Simulation summary

half-Heusler LuAuSn, pressure: 1 GPa
functional: r2SCAN
lowest optical phonon at the zone centre (negative if imaginary): 134.3 cm⁻¹

AgCu₅Sn₂ in Pmm2, (001)-plane biaxial strain: -0.8%
functional: LDA
density of states within about 0.2 eV of the Fermi level: 0.258 states/eV per atom

InAuO in P4/mmm
functional: LDA
lowest optical phonon at the zone centre (negative if imaginary): -45.05 cm⁻¹

TaMoS₄, 2D form
functional: PBE
mean distance to the nearest neighbour: 2.436 Å
height between the outermost atoms: 3.123 Å
lattice constant a: 3.276 Å
lattice constant b: 5.679 Å
mean distance from the S site to its 3 nearest neighbours: 2.447 Å